Calculated properties

MgRh2Al [P4/mmm] / DFT (r2SCAN) / density of states at the Fermi energy: 0.27 per eV per atom